DFT results

Q: What does r2SCAN+U give for the (010) face of NiP4O11 (nickel ultraphosphate) (P2_1/c) (outermost layer O, subsurface O and O)?
A: The moment within spheres of topmost atoms (Ni) is 1.71 μB.

Task: estimate the r2SCAN result for the (001) surface of Ce2O2Te (I4/mmm) (ending in half a plane of Te over Ce).
Answer: moment within spheres of topmost atoms (Ce) 0.91 μB

Q: What does r2SCAN+U give for the (021) face of Ba3MnSb2O9 (C2/c) (outermost layer BaO, subsurface a half-occupied layer of Mn and Ba2O6)?
A: The moment within spheres of topmost atoms (Mn) is 3.80 μB.

Q: What does r2SCAN give for the (111) surface of Ni3S4 (Fd-3m) (ending in half a plane of Ni over S)?
A: The moment within spheres of topmost atoms (Ni) is 0.02 μB.

Task: estimate the r2SCAN result for the (101) face of Ti2Bi (I4/mmm) (outermost layer a half-occupied layer of Ti, subsurface Bi).
Answer: moment within spheres of topmost atoms (Ti) 0.75 μB

Task: estimate the r2SCAN+U result for the (10-12) face of Ba3Cr2WO9 (P6_3/mmc) (outermost layer a half-occupied layer of Ba, subsurface BaO2).
Answer: moment within spheres of topmost atoms (Cr) 2.18 μB

Task: estimate the r2SCAN result for the (110) face of Sr2Fe3O3Se2 (Pbam) (outermost layer a half-occupied layer of Fe, subsurface Se).
Answer: moment within spheres of topmost atoms (Fe) 2.91 μB

Q: What does r2SCAN give for the (100) face of Ti3O5 (trititanium pentoxide) (C2/m) (outermost layer 2 O, subsurface 2 Ti)?
A: The moment within spheres of topmost atoms (Ti) is 0.01 μB.